r2SCAN+D4 predicts that Al$_{2}$Te$_{5}$ (#87) has a largest normal-mode wavenumber at the simulation cell's Brillouin-zone center of 350.0 cm-1. MACE-MPA-0 (machine-learned potential) gives BaSrTiSe$_{4}$ (#11) a largest normal-mode wavenumber at the simulation cell's Brillouin-zone center of 347.7 cm-1. SevenNet-l3i5 (machine-learned potential) gives CsRbHfCl4Br2 (I-4m2) a largest normal-mode wavenumber at the simulation cell's Brillouin-zone center of 297.2 cm-1. WC predicts that CdHgS2 (I-42d) has a largest normal-mode wavenumber at the simulation cell's Brillouin-zone center of 296.0 cm-1.